DFT results

Compound & Space group & System & Theory & Remark & Electron work function [eV] \\
\hline
Cr₄Ru & - & thin (100)-oriented layer, approximately 10 Å thick, {210} in cubic notation, with manganese replacing the outermost chromium & PBEsol & doubtful & 4.5 \\
rhombohedral Ta₃W₃Mo & R3m & (11-20) face, d_slab = 9.0 Å & PBEsol & - & 4.8 \\
Pd2AuAgSn4 & P-3m1 & (11-20) surface, 10.4 Å film & LDA & - & 4.5 \\
tetragonal IrAuSn₄ & P4/mmm & (101) face, d_slab = 7.5 Å & HISS & doubtful & 4.4 \\
orthorhombic SrMg₂Rh & Cmcm & (001) face, d_slab = 4.0 Å & LDA & - & 3.5 \\
NbMoSe₄ & - & neutral missing Mo atom in a sheet, 36-atom supercell & r²SCAN+D3(BJ)-ATM & - & 5.6 \\
orthorhombic PdNi₂B & Cmcm & (001) face, d_slab = 6.6 Å & optB88-vdW & - & 4.1 \\
orthorhombic RhSn₄ & Ccce & (010) face, d_slab = 11.5 Å & LDA & - & 4.5 \\
monoclinic Au₂CuSn₄ & C2/m & (110) face, d_slab = 11.6 Å & PBEsol & - & 4.3 \\
AuIn3 & - & (100) film, about 10 Å thick, with Cu for the outermost In & HISS+SOC & doubtful: the cells may differ in a second way, such as a distortion that only some of them made, so their differences needn't come from the stated change & 4.4 \\
tetragonal Ru₅Pt₄ & I4/mmm & (001) face, d_slab = 5.7 Å & r²SCAN+SOC & - & 5.1 \\
orthorhombic Zr₂CoSi & Pmc2₁ & (010) face, d_slab = 10.6 Å & r²SCAN+rVV10 & - & 3.8 \\
tetragonal TaRh₂Zn & I4/mmm & (100) face, d_slab = 4.1 Å & WC & - & 4.5 \\
tetragonal MgHf₂Ir₃ & P4/mmm & (101) face, d_slab = 6.0 Å & r2SCAN & - & 3.8 \\
tetragonal CoPtNi₃ & I4mm & (110) face, d_slab = 5.5 Å & r2SCAN & - & 5.0 \\
Ti3Ir2Pt & - & (101) film, about 11 Å thick ({301} on the underlying tetragonal axes), with Rh for the outermost Ir & r2SCAN & - & 4.0 \\
monoclinic Co₂Cu₅ & C2/m & (100) face, d_slab = 4.1 Å & r2SCAN & - & 4.6 \\
Ta5W4Cu & P4/mmm & (110) surface, 4.5 Å film & r²SCAN+SOC & - & 4.7 \\
tetragonal Nb₂MnSi₂ & P4/mbm & (100) face, d_slab = 12.6 Å & r²SCAN+rVV10 & not the ground state & 3.9 \\
HfZr2CN2 & I4/mmm & (110) surface, 6.9 Å film & PBEsol & - & 2.7 \\
Ba2SrAg & Pnma & (100) surface, 12.7 Å film & vdW-DF-cx & - & 1.0 \\
monoclinic Sc₃PdGe₃ & C2/m & (001) face, d_slab = 12.3 Å & PBEsol & - & 3.7 \\
cubic MgRuNiAl & F-43m & (110) face, d_slab = 4.2 Å & optB86b-vdW & - & 4.1 \\
TaWO₄ & - & thin (100)-oriented layer, ~8 Å slab cut parallel to the {001} planes of the tetragonal parent structure & PBEsol & - & 3.4 \\